formula  space group  system  theory  result  lab value
Ba2BiNbO6  #123  -  PBE  D_calc 6.868 g/cm3; mean nearest-neighbour distance 2.271 Å; unit cell dimension a 4.333 Å; unit-cell parameter c 8.660 Å; mean distance d_avg of the 12 nearest atoms from the Ba site 3.066 Å  -
Sr3CuFe2O6  #123  +1.6% biaxial strain in the (001) plane  PBE  magnetic moment 0.55 μB/atom  -
zincblende AlSb  -  +3% uniaxial strain along [001]  B3LYP  computed band gap E_g 2.35 eV  unstrained AlSb (zincblende, F-43m): band gap = 1.6 eV (0 K)
Ge6Si5C  P3m1  at 5 GPa  PBE  DOS near E_F (about ±0.4 eV) 0.102 states/eV per atom  -